Computed values

formula	symmetry	case	method	remark	ω_max(Γ) [cm⁻¹]
Sc2GaAl	Fm-3m	-	DFT-HSE06	without LO-TO splitting	283
MgPdZn2	P4/mmm	-	SevenNet-0 (machine-learned potential)	without LO-TO splitting	246
Ga3NPSb	P3m1	-	DFT-r2SCAN	without LO-TO splitting	578
thallium hexafluoroantimonate	R-3m	+4.5% shear strain between [1-100] and [11-20]	DFT-r2SCAN	without LO-TO splitting	633
YTi2Ge2	I4/mmm	-	DFT-r2SCAN	without LO-TO splitting	301
Mo2IrRh	P4/mmm	-	DFT-HSE06	without LO-TO splitting	213
Ca2AuO2I	R-3m	-	DFT-r2SCAN	without LO-TO splitting	598
Na2SnGeTe4	Fmm2	-	PET-OMat-S (machine-learned potential)	without LO-TO splitting	210
Pd2Cd5Cu	Cmmm	-	DFT-r2SCAN	without LO-TO splitting	185
AcRhH6	R-3m	-	DFT-HSE06	without LO-TO splitting	2011
In3Al2As5	R3m	at 4 GPa	DFT-HSE06	without LO-TO splitting	390
cesium hexafluorotantalate	Fm-3m	-	DFT-HSE06	without LO-TO splitting	701
Cs2PdS2	Immm	-	DFT-r2SCAN	without LO-TO splitting	310
Sc2Rh4Cu2B	I4/mmm	-	SevenNet-0 (machine-learned potential)	without LO-TO splitting	509
SnGe2Sb2Te6	R3m	at 4 GPa	rVV10	without LO-TO splitting	181
SnGe2Si5	Pmm2	-3.6% biaxial strain in the (100) plane, other dimensions held	PET-OMat-S (machine-learned potential)	without LO-TO splitting	503